First-principles data

When a surface Al atom (bonded to 3 O, and to Cl of the adsorbate; 0.3 Å above the adsorbate-free surface's top heavy atom; one of 3 alike) beside intact adsorbed TaCl5 on Al₂O₃(0001) (α phase, clean surface) (adsorbed at an areal density of 0.73/nm²) is calculated with PBEsol ΔSCF on r²SCAN+rVV10 geometries (remark: its lab check passed, but had no case like this), the Al 2p3/2 binding energy shift relative to the substrate peak is 0.27 eV.
When an Al atom (bonded to 2 C and Cl, and to Ni of the surface) of intact adsorbed AlMe2Cl on clean NiAl(110) slab (adsorbed at an areal density of 1.08/nm²) is calculated with RPBE ΔSCF on r²SCAN+rVV10 geometries (remark: not checked against measurements), the Al 2p3/2 binding energy shift relative to Al bonded to 2 C and Cl in gas-phase AlMe2Cl, with the work function of the adsorbate-free surface added is -3.18 eV.
When a surface Al atom (bonded to 3 N, and to C of the adsorbate; 0.1 Å above the adsorbate-free surface's top heavy atom) beside intact adsorbed C2H4 on clean AlN(10-10) slab (adsorbed at an areal density of 1.08/nm²) is calculated with PBEsol ΔSCF on r²SCAN+rVV10 geometries (remark: its lab check passed, but had no case like this), the Al 2p3/2 binding energy shift relative to the substrate peak is 0.07 eV.
When an Al atom (bonded to 3 C, and to O of the surface) of intact adsorbed AlEt3 on α-cristobalite SiO₂(101) with 4.9 Q³ silanols/nm² (adsorbed at an areal density of 0.61/nm²) is calculated with HSE06 ΔSCF on r²SCAN+rVV10 geometries (remark: not checked against measurements), the ΔBE(Al 2p3/2) relative to Al bound to 3 C in TEAl vapor is -1.40 eV.
We ran PBEsol ΔSCF on r²SCAN+rVV10 geometries on a surface Al atom (bonded to 6 Ru and 4 Al, and to Cl of the adsorbate; level with the adsorbate-free surface's top heavy atom; one of 2 alike) beside reacted SnCl4 (split into Cl2Sn (on Ru) and 2 × Cl (on Al and Ru)) on clean RuAl(110) slab (adsorbed at an areal density of 1.00/nm²) (remark: its lab check passed, but had no case like this; other products may be lower) and found that its Al 2p3/2 binding energy shift relative to the substrate peak is 0.68 eV.
When an Al atom (in C4H10Al; bonded to 2 C, and to 2 O of the surface) of reacted AlEt3 (split into C4H10Al (on O) and C2H5 (on Mo)) on Mo(110), with half a layer of O in threefold hollows (2×1) (coverage 0.89 per nm²) is calculated with r²SCAN ΔSCF on r²SCAN+rVV10 geometries (remark: not checked against measurements; other products may be lower), the core-level Al 2p3/2 binding-energy shift (relative to Al bonded to 3 C in gaseous AlEt3, after adding the adsorbate-free surface's work function) is -0.75 eV, the initial-state part of the Al 2p3/2 shift (relative to Al bonded to 3 C in gaseous AlEt3, after adding the adsorbate-free surface's work function) is 1.20 eV and the final-state (screening) part of the Al 2p3/2 shift (relative to Al bonded to 3 C in gaseous AlEt3, after adding the adsorbate-free surface's work function) is -1.95 eV.